First-principles data

Ge2STe (Pmc2_1, No. 26), Al_Ge (next to 1 S), 1 out of 16 by r2SCAN meta-GGA (remark: doubtful) -> total magnetic moment per cell 0.111 μB, largest atomic spin magnetic moment 0.018 μB
Ba5Sr4 (I4/mmm, No. 139), (100)-oriented surface, slab thickness = 7.2 Å by r2SCAN meta-GGA -> surface energy γ 0.35 J m⁻²
L21 TiNi2Ga, (110)-oriented surface, slab thickness = 8.2 Å by r2SCAN meta-GGA -> vacuum work function 4.31 eV
Ti3AgAl4 (P2/m, No. 10), neutral V_Al (next to 2 Ag, 4 Al and 6 Ti), vs. pure elements, 32 atoms/cell by DFT-LDA (remark: doubtful: it includes the strain energy of another functional's geometry) -> E_form 2.73 eV
Hf3RhCo2 (P4/mmm) by DFT (PBEsol) -> ΔEf -0.53 eV atom⁻¹
rhombohedral AlBiO3, Ir dopant on a Bi site, with 25% iridium by DFT-LDA -> calculated largest spacing between adjacent energy levels near the Fermi level 1.603 eV, calculated HOMO-LUMO energy gap ΔEHL 1.603 eV
HfZr4Zn5 (P4/mmm, No. 123) by r2SCAN+rVV10 -> volume 18.0 Å3/atom
Zr4N, (110) film, roughly 11 Å in thickness, outermost Zr sites occupied by Sn by DFT (PBEsol) -> vacuum work function 4.71 eV
B11 TiAu (P4/nmm) by r2SCAN meta-GGA -> unit cell dimension a 3.326 angstrom, lattice constant c 6.087 angstrom [experiment: a = 3.33 Å (TiCu type (B11), room-temperature phase)]
Co2NiSi3, (11-20) film, ~8 Å thick ({110} of the parent cubic lattice), outermost Co replaced by Mn by DFT (PBEsol) -> average DOS within approximately ±0.2 eV of the Fermi level 0.642 states/eV per atom
Cd4ZnSTe4 (Imm2, No. 44), (100)-oriented surface, slab thickness = 6.7 Å by DFT (PBEsol) (remark: doubtful: the cells may differ in a second way, such as a distortion that only some of them made, so their differences needn't come from the stated change) -> surface energy γ 0.32 J m⁻²
Pb2Sn2SSe3 (P4mm, No. 99), Bi_Se (site 2 of 3), 1 out of 12 by r2SCAN meta-GGA (remark: doubtful) -> total magnetic moment per cell 0.442 μB, largest atomic spin magnetic moment 0.082 μB
Ba3ScTa2O9 (P-3m1), neutral Ba-on-Ta antisite, 30-atom cell, from the pure elements by r2SCAN+rVV10 -> E_form 5.64 eV
Y4Ag (I4/mmm, No. 139), (101)-oriented surface, slab thickness = 10.4 Å by WC -> calculated energy band gap 0.00 eV
Ca2ScAg3 (P4/mmm, No. 123) by HISS -> average DOS within approximately ±0.4 eV of the Fermi level 0.562 states/eV per atom
SrCoGa5 (P4/mmm, No. 123), La_Sr, 1 out of 4 by r2SCAN+SOC -> average DOS within approximately ±0.4 eV of the Fermi level 0.370 states/eV per atom